| Crystal | Case | Method | Remark | Result |
|---|---|---|---|---|
| NiAl(110) slab, initially bare, with N surface coverage of 13.0 atoms per square nanometre | cell area 0.92 nm² | r2SCAN+rVV10 | a rebuilt layer, which a real surface needn't reach; from a provisional projection | mean ICOHP of the intact back bonds to Ni before the modification (lifted surface Al bonded to 3 N of the added atoms) -1.62 eV; mean ICOHP of the intact back bonds to Ni after the modification (lifted surface Al bonded to 3 N of the added atoms) -0.47 eV |
| otherwise H-passivated Si(001)-(2 × 1) surface | reaction CH2CH(CH3)2* → H* + CH2C(CH3)2(g) (β-hydride elimination; the group's β H atom goes to the Si atom that bore the alkyl) at the two atoms of one dimer (Si-CH2CH(CH3)2 and Si-H), simulation cell of area 2.36 nm² | r2SCAN+rVV10 | - | length of the new H-Si bond in the product 1.49 Å |
| α-cristobalite SiO2(101) with 4.9 single silanols per nm² | N atom (in a molecule with no bond to the surface; bonded to 2 C; accepting an H bond from O) of intact adsorbed imidazole, coverage 0.61 per nm² | PBEsol ΔSCF on r2SCAN+rVV10 geometries | its lab check passed, but had no case like this | core-level N 1s binding energy (from the vacuum level of the adsorbate-free surface, calibrated to one measured line) 404.67 eV |
| gaseous TaF2(NH2) | name: amidodifluorotantalum | B2GP-PLYP-D3(BJ)//ωB97X-D3(BJ) | not checked against measurements | vertical ionization energy 7.17 eV; adiabatic ionization energy 7.10 eV; adiabatic electron affinity 0.59 eV; anion vertical detachment energy 0.88 eV |